Within DFT (r2SCAN), Mg$_2$HfPd$_3$ [#123] is found to have a shear modulus of 37.1 GPa, a Young's modulus of 99.9 GPa, a Poisson ratio of 0.35, a density of 8.98 g/cm³, a hydrostatic bulk modulus of 109 GPa and a universal anisotropy index of 1.2.
Sc$_3$SiN [#63] was studied in DFT (r2SCAN), where its shear modulus equals 83.0 GPa, its Young's modulus equals 201 GPa, its Poisson ratio equals 0.21, its density equals 3.58 g/cm³, its hydrostatic bulk modulus equals 114 GPa and its universal anisotropy index equals 0.20.
CuZr$_2$Te$_4$ [#227] was studied in r²SCAN+rVV10, where its shear modulus equals 21.2 GPa, its Young's modulus equals 57.5 GPa, its Poisson ratio equals 0.36, its density equals 6.35 g/cm³, its hydrostatic bulk modulus equals 66.4 GPa and its universal anisotropy index equals 0.00.
Ti3Mo2Co [P4/mmm] was studied in DFT (r2SCAN), where its shear modulus equals 35.9 GPa, its Young's modulus equals 101 GPa, its Poisson ratio equals 0.40, its density equals 7.31 g/cm³, its hydrostatic bulk modulus equals 171 GPa and its universal anisotropy index equals 0.85.
Within DFT (r2SCAN), Ca$_2$IrPd$_3$Sn$_4$ [#115] is found to have a shear modulus of 24.1 GPa, a Young's modulus of 66.5 GPa, a Poisson ratio of 0.38, a density of 8.10 g/cm³, a hydrostatic bulk modulus of 85.9 GPa and a universal anisotropy index of 0.37.
MgNi2Zn2 [P4/mbm] was studied in DFT (r2SCAN), where its shear modulus equals 53.2 GPa, its Young's modulus equals 140 GPa, its Poisson ratio equals 0.31, its density equals 6.87 g/cm³, its hydrostatic bulk modulus equals 126 GPa and its universal anisotropy index equals 0.89.
La$_4$BiPTe$_2$ [#10] was studied in r²SCAN+rVV10, where its shear modulus equals 33.4 GPa, its Young's modulus equals 84.9 GPa, its Poisson ratio equals 0.27, its density equals 6.63 g/cm³, its hydrostatic bulk modulus equals 61.4 GPa and its universal anisotropy index equals 1.9.
Within DFT (r2SCAN), Hf$_3$Ni$_4$Si$_4$ [#71] is found to have a shear modulus of 121 GPa, a Young's modulus of 300 GPa, a Poisson ratio of 0.24, a density of 9.63 g/cm³, a hydrostatic bulk modulus of 189 GPa and a universal anisotropy index of 0.07.
NiPdPt$_2$O$_6$ [#65] was studied in r²SCAN+U, where its shear modulus equals 68.1 GPa, its Young's modulus equals 185 GPa, its Poisson ratio equals 0.36, its density equals 9.75 g/cm³, its hydrostatic bulk modulus equals 218 GPa and its universal anisotropy index equals 1.8.
Within DFT (r2SCAN), La8SnGe5 [I-4] is found to have a shear modulus of 29.4 GPa, a Young's modulus of 74.0 GPa, a Poisson ratio of 0.26, a density of 6.22 g/cm³, a hydrostatic bulk modulus of 50.5 GPa and a universal anisotropy index of 0.21.
Within DFT (r2SCAN), Sc5In2Sb [I4/mcm] is found to have a shear modulus of 36.5 GPa, a Young's modulus of 93.2 GPa, a Poisson ratio of 0.28, a density of 5.11 g/cm³, a hydrostatic bulk modulus of 67.9 GPa and a universal anisotropy index of 2.9.
ScZr$_2$Ru$_3$ [#123] was studied in DFT (r2SCAN), where its shear modulus equals 85.7 GPa, its Young's modulus equals 222 GPa, its Poisson ratio equals 0.29, its density equals 8.63 g/cm³, its hydrostatic bulk modulus equals 179 GPa and its universal anisotropy index equals 0.50.